- FePt₂Zn (P4/mmm): HSE06 (remark: without LO-TO splitting) ω_max(Γ) 242 cm^-1
- TaNi₅ (Cmmm), -2.25% biaxial strain in the (001) plane: PBEsol minimum optical phonon frequency ω_min at the Γ point (imaginary modes negative) 149.4 cm^-1
- Sc7AlN8 (I4/mmm): SevenNet-l3i5+D3(BJ) (machine-learned potential) minimum optical phonon frequency ω_min at the Γ point (imaginary modes negative) -106.2 cm^-1
- Y₂HfIn₃ (P4/mmm), on the lattice of Sc2HfIn3: r2SCAN D(E) averaged from about 0.2 eV below to about 0.2 eV above EF 0.752 states/eV per atom, unscreened plasma energy averaged over polarisation directions 4.295 eV, free-carrier plasma energy in the ab plane 4.723 eV, Drude ħω_p (c-axis component) 3.274 eV, mean ρ0 × λ over crystal directions 13.99 10⁻¹⁶ Ω m², (ρλ)_ab 11.42 10⁻¹⁶ Ω m²
- ScGa₂AlN₄ (P-42m): PBEsol on HSE06 bands + spin-orbit coupling isotropically averaged electron mobility μe at 300 K 964.7 cm2/V·s, basal-plane component of the electron mobility tensor at 300 K 1017 cm2/V·s, c-axis component of the electron mobility tensor at 300 K 860.0 cm2/V·s, mean mobility of electrons parallel to the strained plane at T = 300 K 938.5 cm2/V·s, μn (300 K, normal to strain plane) 1017 cm2/V·s
- orthorhombic RuB₂, +1% biaxial strain in the (010) plane, other dimensions held: MGGAC D(E) averaged from about 0.2 eV below to about 0.2 eV above EF 0.184 states/eV per atom
- HfZrS₃Te (P3m1): OFR2 D(E) averaged from about 0.2 eV below to about 0.2 eV above EF 0.210 states/eV per atom
- HgCd₃SeTe₃ (P3m1): HSE06 heat of formation -0.5 eV atom⁻¹